Computed values

DFT (PBEsol) predicts that an ultrathin sheet of Br6FeV (biaxial in-plane strain ε = -0.8%) (remark: not the ground state; doubtful) has a total magnetic moment per atom of 0.3 μB per atom. DFT (PBEsol) predicts that GeMn6Zn [P4/mmm, #123] (remark: not the ground state) has a total magnetic moment per atom of 1.3 μB per atom. DFT (PBE) predicts that IrCo [R-3m] (-2.4% uniaxial strain along [0001]) has a total magnetic moment per atom of 0.0 μB per atom. PBE+U predicts that Gd3GeHg4 [I4/mcm, #140] has a total magnetic moment per atom of 2.8 μB per atom. WC predicts that CoFe2Pt [Pmmm, #47] has a total magnetic moment per atom of 1.8 μB per atom. DFT-LDA gives BMnO3 [R-3, #148] a total magnetic moment per atom of 0.2 μB per atom. Experimentally, HfFe2 (Fd-3m) has a saturation moment per atom of 0.973 μB (MgCu2 type). DFT (r2SCAN) gives HfFe2 [Fd-3m] a total magnetic moment per atom of 1.2 μB per atom. AM05 predicts that Mn3PtNi2Sb3 [P3m1] (-3% biaxial strain in the (0001) plane, other dimensions held) has a total magnetic moment per atom of 1.3 μB per atom. hybrid DFT (HSE06) gives a sheet of MgNiCl4 a total magnetic moment per atom of 0.3 μB per atom. PBE+U predicts that F6NiY [P4_2/mcm, #132] has a total magnetic moment per atom of 0.4 μB per atom. DFT (PBE) gives Mo3NbO8 [P2/m, #10] a total magnetic moment per atom of 0.6 μB per atom. revTPSS gives Co4MnNi3 [P-4m2, #115] (+2% uniaxial strain parallel to [001]) a total magnetic moment per atom of 1.5 μB per atom.